SiTeO5 (No. 19)
functional: r2SCAN+rVV10
formation energy: -1.86 eV per atom

BiMoS3 (No. 143), nonmagnetic calculation
functional: r2SCAN+rVV10
formation energy: -0.69 eV per atom

Cs2NiAs2 (No. 63)
functional: DFT-r2SCAN
formation energy: -0.31 eV per atom

CuSc3O5 (No. 11)
functional: DFT-r2SCAN
formation energy: -3.18 eV per atom

NiSi2S5 (No. 63)
functional: r2SCAN+rVV10
formation energy: -0.64 eV per atom

NbGe3 (No. 22)
functional: DFT-r2SCAN
formation energy: -0.12 eV per atom

LuYRh8B8 (No. 115)
functional: DFT-r2SCAN
formation energy: -0.63 eV per atom

MnCrF7 (No. 5)
functional: r2SCAN+U+rVV10
formation energy: -2.71 eV per atom

CoNi5Si3 (No. 38)
functional: DFT-r2SCAN
formation energy: -0.48 eV per atom

chalcopyrite ZnGeAs2 (I-42d)
functional: HSEsol
formation energy: -0.22 eV per atom
measured: formation enthalpy = -73.2 kJ/mol

Al2NbVTe6 (C2/c)
functional: r2SCAN+rVV10
formation energy: -0.46 eV per atom

LiMgZnCoMn2O8 (No. 78)
functional: DFT-HSE06
formation energy: -1.86 eV per atom

RbCO2N4 (No. 15)
functional: r2SCAN+rVV10
formation energy: -0.23 eV per atom

FeSc2TaS6 (I-4m2)
functional: r2SCAN+rVV10
formation energy: -1.52 eV per atom

Mn4FeSiB2 (I4/mcm)
functional: DFT-r2SCAN
formation energy: -0.37 eV per atom

Mn5Pt2S12 (No. 141)
functional: DFT-r2SCAN
formation energy: -0.70 eV per atom

MnAuNbS4 (No. 74)
functional: r2SCAN+rVV10
formation energy: -0.78 eV per atom

V5Mn2Zn3 (No. 25)
functional: DFT-r2SCAN
formation energy: -0.12 eV per atom

trigonal Ge2Sb2Te5
functional: r2SCAN+D4
formation energy: -0.08 eV per atom
measured: formation enthalpy = -96.16 kJ/mol, or -0.1107 eV/atom (layered tetradymite-like, 298 K, silver-saturated, extrapolated from 455-505 K, EMF of galvanic cells)

SnO2 (I4/m)
functional: DFT-r2SCAN
formation energy: -1.76 eV per atom
measured: SnO2 (rutile, P42/mnm): formation enthalpy = -138.8 kcal/mol, or -2.006 eV/atom

β-V2O5
functional: r2SCAN+U
formation energy: -2.27 eV per atom
measured: V2O5 (Pmmn): formation enthalpy = -373 kcal/mol, or -2.31 eV/atom (298 K)

BaVO3 (No. 221)
functional: DFT-r2SCAN
formation energy: -2.96 eV per atom

La2VTe4 (No. 11)
functional: r2SCAN+rVV10
formation energy: -1.48 eV per atom

NaScGaZr2N5 (R3m)
functional: DFT-r2SCAN
formation energy: -1.50 eV per atom